Relaxed structures from a DFT study of HCO adsorbed on Rh(211) precovered with 1.7 (Cp) per nm²

They can include metastable forms and reference structures, such as a clean host or a free molecule. Learned potentials proposed many of the starting structures, and made any amorphous part.

A slab (C16H16ORh120), relaxed in rev-vdW-DF2 with the first 60 atoms held:
153
Lattice="13.4753 0 0 -2.6951 13.2031 0 0 0 25" pbc="T T F"
Rh 6.738 0 6
Rh -0.27 1.32 6
Rh 6.199 2.641 6
Rh -0.808 3.961 6
Rh 5.66 5.281 6
Rh -1.347 6.601 6
Rh 5.121 7.922 6
Rh -1.887 9.242 6
Rh 4.582 10.562 6
Rh -2.426 11.883 6
Rh 2.156 0.44 6.778
Rh 8.624 1.76 6.778
Rh 1.617 3.081 6.778
Rh 8.085 4.401 6.778
Rh 1.078 5.721 6.778
Rh 7.546 7.042 6.778
Rh 0.539 8.362 6.778
Rh 7.007 9.682 6.778
Rh 0 11.002 6.778
Rh 6.468 12.323 6.778
Rh 11.05 0.88 7.556
Rh 4.043 2.2 7.556
Rh 10.511 3.521 7.556
Rh 3.504 4.841 7.556
Rh 9.972 6.161 7.556
Rh 2.965 7.482 7.556
Rh 9.433 8.802 7.556
Rh 2.426 10.122 7.556
Rh 8.894 11.443 7.556
Rh 1.887 12.763 7.556
Rh 0 0 8.334
Rh 6.468 1.32 8.334
Rh -0.539 2.641 8.334
Rh 5.929 3.961 8.334
Rh -1.078 5.281 8.334
Rh 5.39 6.601 8.334
Rh -1.617 7.922 8.334
Rh 4.851 9.242 8.334
Rh -2.156 10.562 8.334
Rh 4.312 11.883 8.334
Rh 8.894 0.44 9.112
Rh 1.887 1.76 9.112
Rh 8.355 3.081 9.112
Rh 1.347 4.401 9.112
Rh 7.816 5.721 9.112
Rh 0.808 7.042 9.112
Rh 7.277 8.362 9.112
Rh 0.27 9.682 9.112
Rh 6.738 11.002 9.112
Rh -0.269 12.323 9.112
Rh 4.312 0.88 9.89
Rh 10.78 2.2 9.89
Rh 3.773 3.521 9.89
Rh 10.241 4.841 9.89
Rh 3.234 6.161 9.89
Rh 9.702 7.482 9.89
Rh 2.695 8.802 9.89
Rh 9.163 10.122 9.89
Rh 2.156 11.443 9.89
Rh 8.624 12.763 9.89
Rh 12.65 3.955 10.649
Rh 13.186 1.316 10.662
Rh 6.176 2.636 10.657
Rh 5.641 5.282 10.664
Rh 12.109 6.603 10.654
Rh 5.112 7.917 10.66
Rh 11.578 9.244 10.668
Rh 4.566 10.552 10.665
Rh 11.035 11.881 10.657
Rh 4.027 13.2 10.653
Rh 2.13 0.415 11.428
Rh 8.6 1.755 11.396
Rh 1.566 3.071 11.416
Rh 8.06 4.401 11.397
Rh 1.055 5.731 11.405
Rh 7.534 7.043 11.421
Rh 0.531 8.36 11.416
Rh 6.994 9.661 11.412
Rh -0.019 11.008 11.425
Rh 6.445 12.304 11.395
Rh 11.043 0.869 12.176
Rh 4.037 2.186 12.192
Rh 10.512 3.529 12.171
Rh 3.51 4.854 12.19
Rh 9.974 6.178 12.209
Rh 2.971 7.489 12.187
Rh 9.436 8.803 12.195
Rh 2.427 10.123 12.218
Rh 8.9 11.418 12.194
Rh 1.881 12.761 12.18
Rh 13.458 0.009 13.025
Rh 6.466 1.313 13.031
Rh 5.929 3.965 13.029
Rh -1.066 5.313 12.975
Rh 5.392 6.616 13.021
Rh -1.615 7.936 13.032
Rh 4.852 9.236 13.038
Rh 11.311 10.573 13.028
Rh 4.29 11.872 13.015
Rh 12.909 2.685 13.218
Rh 8.829 0.407 13.694
Rh 1.861 1.779 13.676
Rh 8.316 3.062 13.7
Rh 1.362 4.397 13.672
Rh 7.837 5.665 13.686
Rh 0.242 9.684 13.666
Rh 6.7 11.021 13.676
Rh 0.767 7.024 13.807
Rh 7.22 8.344 13.828
Rh -0.334 12.328 13.901
Rh 10.679 2.138 14.409
Rh 3.738 3.516 14.396
Rh 2.144 11.456 14.442
Rh 8.537 12.757 14.403
Rh 4.264 0.914 14.47
Rh 10.238 4.808 14.457
Rh 3.195 6.133 14.467
Rh 9.643 7.461 14.47
Rh 2.623 8.78 14.48
Rh 9.087 10.131 14.476
C 12.303 3.09 15.199
O 11.93 4.281 15.583
H 12.933 2.551 15.939
C 0.877 6.942 15.967
C 7.356 8.367 15.991
C -0.158 11.678 16.033
C -0.644 13.024 15.991
H 1.003 0.102 16.112
H -0.156 6.683 16.223
H -0.796 10.805 16.184
C 3.177 0.723 16.315
C 1.978 5.997 16.26
C 8.431 7.387 16.27
H 6.318 8.148 16.264
C 1.426 8.282 16.251
C 7.948 9.693 16.277
C 1.286 11.704 16.349
H 1.797 4.96 16.545
H 0.783 9.115 16.528
C 1.65 13.112 16.512
H 8.224 6.354 16.553
C 3.162 6.744 16.579
C 9.642 8.095 16.575
C 2.819 8.166 16.578
C 9.341 9.527 16.579
H 7.344 10.554 16.567
H 3.026 1.708 16.759
H 5.257 0.235 17.012
H 1.752 10.934 16.969
H 4.051 6.342 17.067
H 10.519 7.665 17.058
H 3.42 8.925 17.082
H 9.972 10.269 17.069

A slab (C16H16ORh120), relaxed in rev-vdW-DF2 with the first 60 atoms held:
153
Lattice="13.4753 0 0 -2.6951 13.2031 0 0 0 25" pbc="T T F"
Rh 6.738 0 6
Rh -0.27 1.32 6
Rh 6.199 2.641 6
Rh -0.808 3.961 6
Rh 5.66 5.281 6
Rh -1.347 6.601 6
Rh 5.121 7.922 6
Rh -1.887 9.242 6
Rh 4.582 10.562 6
Rh -2.426 11.883 6
Rh 2.156 0.44 6.778
Rh 8.624 1.76 6.778
Rh 1.617 3.081 6.778
Rh 8.085 4.401 6.778
Rh 1.078 5.721 6.778
Rh 7.546 7.042 6.778
Rh 0.539 8.362 6.778
Rh 7.007 9.682 6.778
Rh 0 11.002 6.778
Rh 6.468 12.323 6.778
Rh 11.05 0.88 7.556
Rh 4.043 2.2 7.556
Rh 10.511 3.521 7.556
Rh 3.504 4.841 7.556
Rh 9.972 6.161 7.556
Rh 2.965 7.482 7.556
Rh 9.433 8.802 7.556
Rh 2.426 10.122 7.556
Rh 8.894 11.443 7.556
Rh 1.887 12.763 7.556
Rh 0 0 8.334
Rh 6.468 1.32 8.334
Rh -0.539 2.641 8.334
Rh 5.929 3.961 8.334
Rh -1.078 5.281 8.334
Rh 5.39 6.601 8.334
Rh -1.617 7.922 8.334
Rh 4.851 9.242 8.334
Rh -2.156 10.562 8.334
Rh 4.312 11.883 8.334
Rh 8.894 0.44 9.112
Rh 1.887 1.76 9.112
Rh 8.355 3.081 9.112
Rh 1.347 4.401 9.112
Rh 7.816 5.721 9.112
Rh 0.808 7.042 9.112
Rh 7.277 8.362 9.112
Rh 0.27 9.682 9.112
Rh 6.738 11.002 9.112
Rh -0.269 12.323 9.112
Rh 4.312 0.88 9.89
Rh 10.78 2.2 9.89
Rh 3.773 3.521 9.89
Rh 10.241 4.841 9.89
Rh 3.234 6.161 9.89
Rh 9.702 7.482 9.89
Rh 2.695 8.802 9.89
Rh 9.163 10.122 9.89
Rh 2.156 11.443 9.89
Rh 8.624 12.763 9.89
Rh 13.191 1.314 10.659
Rh 6.185 2.639 10.654
Rh 12.65 3.954 10.659
Rh 5.638 5.277 10.659
Rh 12.111 6.601 10.655
Rh 5.102 7.923 10.662
Rh 11.57 9.244 10.661
Rh 4.571 10.561 10.665
Rh 11.038 11.88 10.67
Rh 4.027 13.194 10.666
Rh 2.14 0.444 11.427
Rh 8.601 1.748 11.401
Rh 1.595 3.051 11.428
Rh 8.065 4.398 11.395
Rh 1.052 5.716 11.398
Rh 7.516 7.045 11.403
Rh 0.513 8.372 11.414
Rh 6.997 9.689 11.416
Rh -0.009 10.999 11.418
Rh 6.458 12.309 11.414
Rh 11.053 0.869 12.199
Rh 4.042 2.197 12.182
Rh 10.508 3.515 12.175
Rh 3.501 4.824 12.192
Rh 9.967 6.168 12.175
Rh 2.966 7.494 12.192
Rh 9.436 8.799 12.235
Rh 2.429 10.127 12.192
Rh 8.899 11.439 12.197
Rh 1.894 12.765 12.221
Rh 13.469 0 13.025
Rh 6.461 1.326 13.023
Rh 12.918 2.636 13.024
Rh 5.933 3.956 13.037
Rh 12.37 5.279 13.026
Rh 5.382 6.6 13.033
Rh 11.852 7.924 13.018
Rh 4.859 9.251 13.034
Rh -2.151 10.564 13.031
Rh 4.313 11.885 13.038
Rh 8.866 0.473 13.682
Rh 8.326 3.083 13.698
Rh 1.304 4.424 13.668
Rh 7.787 5.708 13.695
Rh 0.786 7.012 13.671
Rh 7.258 8.334 13.681
Rh -0.294 12.321 13.667
Rh 0.213 9.647 13.821
Rh 6.68 10.999 13.829
Rh 1.823 1.764 13.898
Rh 4.299 0.893 14.445
Rh 10.716 2.222 14.414
Rh 3.177 6.152 14.395
Rh 3.721 3.556 14.465
Rh 10.182 4.848 14.51
Rh 9.668 7.47 14.454
Rh 2.643 8.759 14.465
Rh 9.102 10.11 14.468
Rh 2.08 11.413 14.477
Rh 8.552 12.781 14.477
C 1.988 1.125 16.032
C 1.516 2.476 15.989
C 0.352 9.581 15.98
C 6.827 11.019 15.993
H 0.472 2.773 16.102
H 1.343 0.258 16.183
C 3.433 1.138 16.348
C 2.649 3.367 16.313
C 10.219 5.626 16.252
C 1.46 8.641 16.271
H -0.678 9.328 16.255
C 7.902 10.039 16.274
H 5.789 10.802 16.27
C 0.898 10.925 16.253
C 7.419 12.346 16.278
C 3.811 2.542 16.509
O 9.986 6.845 16.465
H 0.252 11.754 16.534
H 9.511 0.004 16.569
H 1.285 7.605 16.564
H 7.703 9.005 16.558
C 2.643 9.394 16.576
C 9.112 10.748 16.576
C 2.294 10.816 16.573
C 8.813 12.18 16.579
H 2.506 4.352 16.759
H 3.892 0.365 16.971
H 4.725 2.86 17.009
H 10.47 4.997 17.138
H 3.539 8.998 17.055
H 9.991 10.315 17.055
H 2.895 11.578 17.072
H 9.445 12.923 17.068

A slab (C16H16ORh120), relaxed in rev-vdW-DF2 with the first 60 atoms held:
153
Lattice="13.4753 0 0 -2.6951 13.2031 0 0 0 25" pbc="T T F"
Rh 6.738 0 6
Rh -0.27 1.32 6
Rh 6.199 2.641 6
Rh -0.808 3.961 6
Rh 5.66 5.281 6
Rh -1.347 6.601 6
Rh 5.121 7.922 6
Rh -1.887 9.242 6
Rh 4.582 10.562 6
Rh -2.426 11.883 6
Rh 2.156 0.44 6.778
Rh 8.624 1.76 6.778
Rh 1.617 3.081 6.778
Rh 8.085 4.401 6.778
Rh 1.078 5.721 6.778
Rh 7.546 7.042 6.778
Rh 0.539 8.362 6.778
Rh 7.007 9.682 6.778
Rh 0 11.002 6.778
Rh 6.468 12.323 6.778
Rh 11.05 0.88 7.556
Rh 4.043 2.2 7.556
Rh 10.511 3.521 7.556
Rh 3.504 4.841 7.556
Rh 9.972 6.161 7.556
Rh 2.965 7.482 7.556
Rh 9.433 8.802 7.556
Rh 2.426 10.122 7.556
Rh 8.894 11.443 7.556
Rh 1.887 12.763 7.556
Rh 0 0 8.334
Rh 6.468 1.32 8.334
Rh -0.539 2.641 8.334
Rh 5.929 3.961 8.334
Rh -1.078 5.281 8.334
Rh 5.39 6.601 8.334
Rh -1.617 7.922 8.334
Rh 4.851 9.242 8.334
Rh -2.156 10.562 8.334
Rh 4.312 11.883 8.334
Rh 8.894 0.44 9.112
Rh 1.887 1.76 9.112
Rh 8.355 3.081 9.112
Rh 1.347 4.401 9.112
Rh 7.816 5.721 9.112
Rh 0.808 7.042 9.112
Rh 7.277 8.362 9.112
Rh 0.27 9.682 9.112
Rh 6.738 11.002 9.112
Rh -0.269 12.323 9.112
Rh 4.312 0.88 9.89
Rh 10.78 2.2 9.89
Rh 3.773 3.521 9.89
Rh 10.241 4.841 9.89
Rh 3.234 6.161 9.89
Rh 9.702 7.482 9.89
Rh 2.695 8.802 9.89
Rh 9.163 10.122 9.89
Rh 2.156 11.443 9.89
Rh 8.624 12.763 9.89
Rh 5.655 5.28 10.641
Rh 13.183 1.318 10.673
Rh 6.179 2.637 10.652
Rh 12.648 3.959 10.69
Rh 12.109 6.601 10.673
Rh 5.099 7.925 10.659
Rh 11.575 9.239 10.66
Rh 4.569 10.56 10.661
Rh 11.037 11.877 10.659
Rh 4.024 13.194 10.661
Rh 2.134 0.432 11.389
Rh 8.598 1.741 11.401
Rh 1.579 3.074 11.403
Rh 8.061 4.398 11.394
Rh 1.038 5.721 11.409
Rh 7.516 7.045 11.397
Rh 0.515 8.362 11.415
Rh 6.991 9.693 11.41
Rh -0.012 10.985 11.41
Rh 6.457 12.309 11.414
Rh 11.065 0.866 12.204
Rh 4.033 2.199 12.168
Rh 10.515 3.514 12.169
Rh 3.487 4.847 12.168
Rh 9.98 6.17 12.18
Rh 2.963 7.474 12.227
Rh 9.433 8.823 12.194
Rh 2.426 10.116 12.187
Rh 8.901 11.446 12.192
Rh 1.887 12.747 12.194
Rh 6.446 1.316 13.024
Rh 5.905 3.966 13.016
Rh 5.376 6.603 13.001
Rh 11.852 7.94 13.039
Rh 4.86 9.247 13.027
Rh -2.152 10.569 13.04
Rh 4.305 11.867 13.024
Rh -2.693 13.191 13.022
Rh 12.374 5.301 13.239
Rh 12.937 2.607 13.254
Rh 8.831 0.444 13.683
Rh 1.903 1.733 13.689
Rh 8.269 3.077 13.687
Rh 1.337 4.392 13.726
Rh 7.762 5.718 13.696
Rh 0.813 7.052 13.673
Rh 7.254 8.327 13.675
Rh -0.291 12.344 13.679
Rh 0.215 9.685 13.836
Rh 6.672 10.989 13.827
Rh 4.273 0.895 14.41
Rh 10.617 2.211 14.418
Rh 10.089 4.801 14.421
Rh 3.238 6.162 14.448
Rh 9.626 7.452 14.405
Rh 3.769 3.534 14.502
Rh 2.651 8.803 14.461
Rh 9.094 10.082 14.471
Rh 2.09 11.46 14.473
Rh 8.544 12.752 14.464
C -0.364 2.853 15.475
C 0.281 4.196 15.487
C -0.847 5.167 15.468
H 0.207 1.984 15.823
H -0.679 6.196 15.806
C 11.725 3.016 15.974
C 11.425 4.469 15.976
C 0.387 9.69 16.002
C 6.812 11.013 15.989
C 3.887 4.33 16.23
H 1.082 4.367 16.228
C 1.467 8.715 16.275
H -0.649 9.471 16.287
C 7.882 10.03 16.274
H 5.774 10.801 16.269
C 0.978 11.018 16.285
C 7.41 12.339 16.267
O 3.586 5.535 16.451
H 9.503 -0.001 16.555
H 1.278 7.68 16.565
H 7.669 9.001 16.565
C 2.678 9.427 16.57
C 9.096 10.735 16.573
C 2.374 10.857 16.576
H 0.374 11.878 16.578
C 8.804 12.169 16.566
H 11.378 2.391 16.813
H 10.858 4.908 16.811
H 3.562 8.993 17.038
H 9.446 12.907 17.049
H 4.251 3.732 17.098
H 9.974 10.307 17.058
H 3.01 11.604 17.052

A slab (C16H16ORh120), relaxed in rev-vdW-DF2 with the first 60 atoms held:
153
Lattice="13.4753 0 0 -2.6951 13.2031 0 0 0 25" pbc="T T F"
Rh 6.738 0 6
Rh -0.27 1.32 6
Rh 6.199 2.641 6
Rh -0.808 3.961 6
Rh 5.66 5.281 6
Rh -1.347 6.601 6
Rh 5.121 7.922 6
Rh -1.887 9.242 6
Rh 4.582 10.562 6
Rh -2.426 11.883 6
Rh 2.156 0.44 6.778
Rh 8.624 1.76 6.778
Rh 1.617 3.081 6.778
Rh 8.085 4.401 6.778
Rh 1.078 5.721 6.778
Rh 7.546 7.042 6.778
Rh 0.539 8.362 6.778
Rh 7.007 9.682 6.778
Rh 0 11.002 6.778
Rh 6.468 12.323 6.778
Rh 11.05 0.88 7.556
Rh 4.043 2.2 7.556
Rh 10.511 3.521 7.556
Rh 3.504 4.841 7.556
Rh 9.972 6.161 7.556
Rh 2.965 7.482 7.556
Rh 9.433 8.802 7.556
Rh 2.426 10.122 7.556
Rh 8.894 11.443 7.556
Rh 1.887 12.763 7.556
Rh 0 0 8.334
Rh 6.468 1.32 8.334
Rh -0.539 2.641 8.334
Rh 5.929 3.961 8.334
Rh -1.078 5.281 8.334
Rh 5.39 6.601 8.334
Rh -1.617 7.922 8.334
Rh 4.851 9.242 8.334
Rh -2.156 10.562 8.334
Rh 4.312 11.883 8.334
Rh 8.894 0.44 9.112
Rh 1.887 1.76 9.112
Rh 8.355 3.081 9.112
Rh 1.347 4.401 9.112
Rh 7.816 5.721 9.112
Rh 0.808 7.042 9.112
Rh 7.277 8.362 9.112
Rh 0.27 9.682 9.112
Rh 6.738 11.002 9.112
Rh -0.269 12.323 9.112
Rh 4.312 0.88 9.89
Rh 10.78 2.2 9.89
Rh 3.773 3.521 9.89
Rh 10.241 4.841 9.89
Rh 3.234 6.161 9.89
Rh 9.702 7.482 9.89
Rh 2.695 8.802 9.89
Rh 9.163 10.122 9.89
Rh 2.156 11.443 9.89
Rh 8.624 12.763 9.89
Rh 13.193 1.317 10.655
Rh 6.19 2.64 10.656
Rh 12.654 3.953 10.658
Rh 5.642 5.276 10.666
Rh 12.108 6.602 10.661
Rh 5.106 7.914 10.66
Rh 11.578 9.241 10.661
Rh 4.566 10.555 10.662
Rh 11.036 11.879 10.668
Rh 4.023 13.197 10.664
Rh 2.129 0.442 11.435
Rh 8.602 1.756 11.402
Rh 1.605 3.053 11.424
Rh 8.068 4.406 11.404
Rh 1.052 5.715 11.4
Rh 7.526 7.042 11.419
Rh 0.522 8.371 11.406
Rh 6.997 9.661 11.409
Rh -0.011 10.999 11.418
Rh 6.449 12.307 11.388
Rh 11.037 0.876 12.175
Rh 4.045 2.194 12.184
Rh 10.506 3.516 12.183
Rh 3.509 4.821 12.194
Rh 9.972 6.157 12.216
Rh 2.967 7.491 12.192
Rh 9.435 8.797 12.19
Rh 2.427 10.123 12.192
Rh 8.903 11.417 12.198
Rh 1.887 12.76 12.217
Rh 13.453 0.003 13.03
Rh 6.469 1.317 13.029
Rh 12.93 2.646 13.013
Rh 5.939 3.94 13.038
Rh 12.373 5.282 13.016
Rh 5.389 6.597 13.04
Rh -1.619 7.924 13.027
Rh 4.854 9.243 13.03
Rh -2.154 10.553 13.031
Rh 4.3 11.874 13.032
Rh 8.861 0.403 13.679
Rh 1.311 4.423 13.669
Rh 7.799 5.698 13.675
Rh 0.784 7.011 13.671
Rh 6.708 11.013 13.674
Rh -0.299 12.319 13.669
Rh 8.313 3.055 13.81
Rh 7.215 8.357 13.826
Rh 0.208 9.648 13.819
Rh 1.823 1.762 13.895
Rh 4.304 0.892 14.445
Rh 10.221 4.859 14.449
Rh 3.179 6.151 14.396
Rh 8.559 12.76 14.409
Rh 10.721 2.115 14.474
Rh 3.72 3.552 14.472
Rh 9.643 7.473 14.46
Rh 2.637 8.757 14.467
Rh 9.09 10.13 14.478
Rh 2.077 11.411 14.474
C 9.181 2.84 15.661
C 2 1.119 16.03
C 1.505 2.462 15.985
C 7.365 8.36 15.991
C 0.342 9.593 15.977
H 0.457 2.74 16.102
H 1.365 0.244 16.181
O 9.674 3.917 16.206
C 3.442 1.153 16.348
H 8.664 2.138 16.348
C 2.625 3.369 16.312
C 8.434 7.374 16.265
H 6.326 8.144 16.267
C 1.44 8.643 16.268
H -0.691 9.352 16.253
C 7.964 9.682 16.281
C 0.9 10.932 16.253
C 3.798 2.563 16.515
H 8.232 6.336 16.534
H 0.262 11.766 16.538
H 1.256 7.607 16.558
C 9.648 8.074 16.573
C 2.629 9.384 16.577
C 9.357 9.508 16.58
H 7.366 10.546 16.575
C 2.295 10.808 16.572
H 2.464 4.355 16.752
H 3.911 0.386 16.972
H 4.703 2.893 17.023
H 10.524 7.634 17.05
H 3.52 8.982 17.061
H 9.995 10.246 17.066
H 2.908 11.565 17.064

A slab (C15H15Rh120), relaxed in rev-vdW-DF2 with the first 60 atoms held:
150
Lattice="13.4753 0 0 -2.6951 13.2031 0 0 0 25" pbc="T T F"
Rh 6.738 0 6
Rh -0.27 1.32 6
Rh 6.199 2.641 6
Rh -0.808 3.961 6
Rh 5.66 5.281 6
Rh -1.347 6.601 6
Rh 5.121 7.922 6
Rh -1.887 9.242 6
Rh 4.582 10.562 6
Rh -2.426 11.883 6
Rh 2.156 0.44 6.778
Rh 8.624 1.76 6.778
Rh 1.617 3.081 6.778
Rh 8.085 4.401 6.778
Rh 1.078 5.721 6.778
Rh 7.546 7.042 6.778
Rh 0.539 8.362 6.778
Rh 7.007 9.682 6.778
Rh 0 11.002 6.778
Rh 6.468 12.323 6.778
Rh 11.05 0.88 7.556
Rh 4.043 2.2 7.556
Rh 10.511 3.521 7.556
Rh 3.504 4.841 7.556
Rh 9.972 6.161 7.556
Rh 2.965 7.482 7.556
Rh 9.433 8.802 7.556
Rh 2.426 10.122 7.556
Rh 8.894 11.443 7.556
Rh 1.887 12.763 7.556
Rh 0 0 8.334
Rh 6.468 1.32 8.334
Rh -0.539 2.641 8.334
Rh 5.929 3.961 8.334
Rh -1.078 5.281 8.334
Rh 5.39 6.601 8.334
Rh -1.617 7.922 8.334
Rh 4.851 9.242 8.334
Rh -2.156 10.562 8.334
Rh 4.312 11.883 8.334
Rh 8.894 0.44 9.112
Rh 1.887 1.76 9.112
Rh 8.355 3.081 9.112
Rh 1.347 4.401 9.112
Rh 7.816 5.721 9.112
Rh 0.808 7.042 9.112
Rh 7.277 8.362 9.112
Rh 0.27 9.682 9.112
Rh 6.738 11.002 9.112
Rh -0.269 12.323 9.112
Rh 4.312 0.88 9.89
Rh 10.78 2.2 9.89
Rh 3.773 3.521 9.89
Rh 10.241 4.841 9.89
Rh 3.234 6.161 9.89
Rh 9.702 7.482 9.89
Rh 2.695 8.802 9.89
Rh 9.163 10.122 9.89
Rh 2.156 11.443 9.89
Rh 8.624 12.763 9.89
Rh 13.192 1.315 10.66
Rh 6.184 2.639 10.654
Rh 12.651 3.954 10.655
Rh 5.637 5.277 10.658
Rh 12.109 6.602 10.654
Rh 5.1 7.923 10.664
Rh 11.575 9.243 10.661
Rh 4.569 10.561 10.664
Rh 11.04 11.881 10.669
Rh 4.026 13.195 10.668
Rh 2.141 0.444 11.427
Rh 8.601 1.742 11.396
Rh 1.597 3.051 11.426
Rh 8.06 4.396 11.388
Rh 1.048 5.715 11.398
Rh 7.512 7.047 11.397
Rh 0.512 8.372 11.412
Rh 6.99 9.692 11.414
Rh -0.008 10.999 11.418
Rh 6.455 12.306 11.413
Rh 11.056 0.859 12.197
Rh 4.043 2.197 12.183
Rh 10.507 3.509 12.175
Rh 3.501 4.824 12.191
Rh 9.962 6.169 12.173
Rh 2.964 7.494 12.192
Rh 9.43 8.824 12.198
Rh 2.428 10.126 12.192
Rh 8.898 11.444 12.196
Rh 1.891 12.761 12.22
Rh 13.47 0.001 13.027
Rh 6.465 1.329 13.027
Rh 12.921 2.635 13.024
Rh 5.929 3.955 13.036
Rh 12.373 5.281 13.025
Rh 5.383 6.596 13.034
Rh 11.843 7.926 13.037
Rh 4.856 9.249 13.033
Rh -2.155 10.565 13.033
Rh 4.314 11.884 13.039
Rh 8.867 0.469 13.681
Rh 8.332 3.089 13.692
Rh 1.303 4.423 13.666
Rh 7.797 5.706 13.692
Rh 0.778 7.011 13.67
Rh 7.262 8.325 13.68
Rh -0.294 12.321 13.668
Rh 0.21 9.649 13.818
Rh 6.687 10.993 13.826
Rh 1.824 1.763 13.897
Rh 4.303 0.893 14.444
Rh 10.712 2.222 14.41
Rh 10.182 4.828 14.409
Rh 3.173 6.152 14.394
Rh 9.649 7.434 14.41
Rh 3.718 3.555 14.468
Rh 2.637 8.758 14.465
Rh 9.105 10.084 14.476
Rh 2.081 11.413 14.477
Rh 8.555 12.775 14.477
C 1.997 1.121 16.032
C 1.509 2.466 15.987
C 0.346 9.592 15.977
C 6.814 11.017 15.988
H 0.462 2.751 16.101
H 1.36 0.247 16.181
H -0.687 9.347 16.25
C 3.44 1.149 16.348
C 2.632 3.369 16.312
C 1.444 8.643 16.268
C 7.884 10.034 16.273
H 5.774 10.803 16.261
C 0.902 10.931 16.254
C 7.409 12.342 16.274
C 3.802 2.558 16.511
H 0.262 11.764 16.538
H 9.502 0.002 16.562
H 1.261 7.607 16.557
H 7.671 9.004 16.562
C 2.633 9.385 16.576
C 9.096 10.739 16.578
C 2.296 10.809 16.574
C 8.801 12.172 16.579
H 2.477 4.355 16.754
H 3.907 0.382 16.972
H 4.712 2.885 17.014
H 3.524 8.98 17.058
H 9.971 10.309 17.068
H 2.904 11.566 17.073
H 9.434 12.912 17.071
